Calculated properties

formula & case & theory & remark & barrier of the easiest single hop [eV] \\
\hline
Ti_i in amorphous Cu$_{50}$Zr$_{50}$ & initial guess: largest voids, structure relaxed, mean across sites & PBEsol on r²SCAN geometries & the same calculation in r2SCAN missed its lab check; a learned potential made the glass; single hops understate the barrier to diffusion & 0.70 \\